DFT results

Compound, System, Functional, Remark, Result
hydroxylated m-HfO2(-111) with terminal and bridging OH coverages of 2.3 and 2.3 nm⁻², "Hf atom (in Br2HHfO; bonded to O and 2 Br, and to 3 O of the surface) of the adsorbed product of the step O-HfBr3* + H2O → O-HfBr2(OH)* + HBr (earlier: HfBr4 binds at O-H and loses Br as HBr), surface coverage 0.76 nm⁻²", r2SCAN ΔSCF on r2SCAN+rVV10 geometries, "its lab check passed, but had no case like this; the product may have lower forms; less sure for a transition metal in a compound", Hf 4f7/2 relative binding energy (substrate line set to zero) 0.40 eV; Hf 4f7/2 core-level shift from the substrate line (final-state part only) 0.12 eV
"amorphous SiO2 (OSiMe3: 2.1 nm⁻², OH: 2.1 nm⁻²)", "Hf atom (bonded to 4 I, and to 2 O of the surface) of intact adsorbed HfI4, surface coverage 0.69 nm⁻²", r2SCAN ΔSCF on r2SCAN+rVV10 geometries, "not checked against measurements; one small patch, and a learned potential made the glass; the surface is metastable, as it has a lower form; less sure for a transition metal in a compound", "Hf 4f7/2 BE shift from Hf with 4 bonded I neighbors in HfI4 vapor -1.59 eV; Hf 4f7/2 XPS shift due to initial-state effects, relative to Hf with 4 bonded I neighbors in HfI4 vapor -0.87 eV; Hf 4f7/2 final-state shift (screening part only) vs. Hf bonded to 4 I in HfI4(g) -0.72 eV"